Formula & System & Functional & Remark & Result \\
\hline
a-TiO2 with a surface OH coverage of 4.1 per nm² & reaction Hf(MeCp)2Me2 → Hf(MeCp)2Me* + Me* (Hf(MeCp)2Me2 = dimethylbis(methylcyclopentadienyl)hafnium), in-plane cell area 1.46 nm² & r2SCAN+rVV10 & not checked against measurements; one patch of a glass that a learned potential made; the path runs on past a lower product & reaction energy (from the separated reactants to the adsorbed products) -1.10 eV \\
bare Ru(0001) & reaction Ti(NMe2)4 → Ti(NMe2)3* + NMe2* (Ti(NMe2)4 = tetrakis(dimethylamido)titanium) at a full inhibitor layer of aniline (bound by aniline → C6H6N* + ½ H2; 1.9 per nm²), 1.57 nm² cell & rev-vdW-DF2//r2SCAN+rVV10 & not checked against measurements & reaction energy (from the separated reactants to the adsorbed products) -0.33 eV \\
reaction Rh(CH2CHCH2)2* + H* → Rh(CH2CHCH2)* + CH3CHCH2* on the Rh(211) surface & - & optB88-vdW//rev-vdW-DF2 & this method puts whole depositions too far uphill & reaction energy (each species adsorbed separately) -0.14 eV \\
surface reaction CH2CH_ads → CH2C_ads + H_ads on single-crystal Mo(321) & - & RPBE//rev-vdW-DF2 & not checked against measurements & reaction energy (each species adsorbed separately) -0.56 eV \\
WO* dissociation to W* and O* on the Si-terminated (112) surface of tetragonal WSi2 & - & r2SCAN+rVV10//rev-vdW-DF2 & this method puts whole depositions too far uphill; the surface itself rearranges & reaction energy (each species adsorbed separately) 0.82 eV \\
hydroxylated m-ZrO2(-111) with 4.5 bridging OH/nm² & reaction BuPO3H2* → BuPO3H2 at a full inhibitor layer of butylphosphonic acid (bound by BuPO3H2 + OH* → PC4H10O3* + H2O; 4.5 per nm²), in-plane cell area 1.33 nm² & r2SCAN+rVV10 & this method missed its lab check on layers' densities and losses & reaction energy (to the separated products) 2.29 eV \\
cyclo[CH(CH2CH3)CH2CH2CH2CH2](a) → cyclo[C(CH2CH3)CH2CH2CH2CH2](a) + H(a) step on a CoSi2(111) slab with Si termination & - & r2SCAN+rVV10//rev-vdW-DF2 & not checked against measurements & reaction energy (each species adsorbed separately) -0.16 eV \\
TiSi(210) surface reaction SiHI* → SiH* + I* (Si-terminated slab, cell edges b < c < a) & - & optB88-vdW//rev-vdW-DF2 & not checked against measurements & reaction energy (each species adsorbed separately) 0.10 eV \\